Simulation summary

With r²SCAN, we obtain for Lu₂In₂S (space group R3̄m) a density of electronic states g(E) within roughly 0.2 eV on either side of the Fermi level of 0.511 states/eV per atom. With r²SCAN, we obtain for SrNiLiGa (space group R3m) a lowest optical phonon frequency at Γ (imaginary shown as negative) of 75.91 cm^-1. With HSE06, we obtain for LaW₂Si₂C (space group P4/mmm) an atomic volume of 16.2 A^3/atom. With GGA-PBEsol, we obtain for Cd₃ZnSeTe₃ (space group Pmm2) a S-wave velocity of the polycrystalline material of 1.683 km/s and a ΘD (elastic) of 179.2 K. Calculations on Pd₄Zn₂AgSn (space group P4/mmm) (on the lattice of Pd4Zn2InSn) with GGA-PBEsol yield a density of electronic states g(E) within roughly 0.2 eV on either side of the Fermi level of 0.412 states/eV per atom. Calculations on RuRh₅ (space group Cmmm) with r²SCAN (remark: without LO-TO splitting) yield an ω_max(Γ) of 235 cm^-1. With SCAN+rVV10, we obtain for GaAl₃AsBi₃ (space group P3m1) an atomic volume of 29.4 A^3/atom. Calculations on YPdAg₄ (space group F4̄3m) with GGA-PBEsol yield a K0 of 114 GPa. With HSE06, we obtain for Zr₂InN (space group R3̄m) a density of electronic states g(E) within roughly 0.2 eV on either side of the Fermi level of 0.356 states/eV per atom and a mean magnitude of the group velocity on the Fermi surface of 4.539 10⁵ m/s. With SevenNet-0+D3(BJ) (machine-learned potential), we obtain for scandium niobate (space group F4̄3m) a formation energy from the elements of -2.79 eV/atom. Calculations on Tl2PbCl6 (space group P-3m1) with PET-OMat-S (machine-learned potential) yield a lowest optical phonon frequency at Γ (imaginary shown as negative) of -34.43 cm^-1. With HSE06, we obtain for lithium thiogallate (space group I4̄2d) a formation energy from the elements of -1.16 eV/atom. With HSE06, we obtain for sodium indate (space group R3m) an atomic volume of 12.7 A^3/atom. Calculations on Hf₂TiTe₆ (space group P3̄m1) (+2% biaxial strain in the (0001) plane) with rVV10 yield a density of electronic states g(E) within roughly 0.2 eV on either side of the Fermi level of 0.398 states/eV per atom, an elastic strain energy of 6.519 meV/atom and a mean in-plane stress σ∥ (positive = tensile) of 1.646 GPa. Calculations on LaRuSi (space group P4/nmm) with GGA-PBEsol yield a K0 of 80 GPa. With LDA, we obtain for NbMnRuIr (space group F4̄3m) (-0.5% biaxial strain in the (111) plane) a magnetic moment of 1.18 μ_B/atom.